Calculated properties

crystal	symmetry	case	measured	method	result
tetragonal Mg-Y-Ag compound MgYAg2	P4/mmm	-	-	PET-OMat-S (machine-learned potential)	elastic tensor component C44 30.67 GPa; Voigt-Reuss-Hill Poisson ratio ν_VRH 0.345; aggregate compressional wave velocity VP 3.628 km/s; transverse acoustic velocity vT in polycrystalline form 1.764 km/s; θD from the mean sound velocity 212.1 K
NiAs-type MgTe	P63/mmc	-	MgTe (wurtzite, P63mc): density = 3.85 g/cm³	hybrid DFT (HSE06)	lattice parameter a 4.196 Å; c 6.830 Å; ρ_calc 4.844 g/cc; mean nearest-neighbour distance 2.964 Å; shortest Mg–neighbor distance in the first coordination shell 2.964 Å; d_max from Mg to its first coordination shell 2.964 Å
NiCu3InBi	P3m1	-	-	DFT-PBEsol	DOS within ~0.2 eV of EF 0.421 states/eV per atom
tetragonal Mg-Ir-Cu compound Mg4IrCu3	P4/mmm	-	-	SevenNet-0 (machine-learned potential)	B0 87 GPa
hexagonal Te2Se	P63mc	-	-	rev-vdW-DF2	theoretical lowest direct band-gap energy E_dir 0.402 eV
hexagonal Ta-Fe-Bi compound Ta6FeBi2	P-62m	-	-	MACE-MPA-0 (machine-learned potential)	atomic volume 18.6 Å³ per atom
monoclinic LiCrS2 (lithium chromium sulfide)	C2/m	at p = 6 GPa	LiCrS2 (phase not stated) at ambient pressure: ordered moment = 2.26 μB (for Cr, 4.2 K)	mBJ	maximum spin magnetic moment on a single atom 2.667 μ_B
monoclinic ZnHgSSe	P2/m	-	-	DFT (r2SCAN)	avg. NN distance at the Zn site (6 neighbors) 2.724 Å
RhCo3Ni2	Amm2	-	-	PBEsol+DMFT	maximum dynamically screened moment of a d shell in the paramagnetic state 1.143 μ_B; largest instantaneous d-shell moment m_inst 1.724 μ_B; quasiparticle mass renormalisation 2.467
tetragonal ZrNiPdSi2 (zirconium nickel palladium silicide)	I-4m2	-	-	RPA@r²SCAN	ΔEf -0.74 eV/atom
cubic SrCaY4O8 (strontium calcium yttrium oxide)	F-43m	-2.4% (001) biaxial strain	-	SOGGA	theoretical lowest direct band-gap energy E_dir 4.102 eV
tetragonal Ta-Nb-In compound Ta3Nb3In2	I4mm	-	-	PBEsol+DMFT	maximum dynamically screened moment of a d shell in the paramagnetic state 0.098 μ_B; largest instantaneous d-shell moment m_inst 1.755 μ_B; quasiparticle mass renormalisation 1.065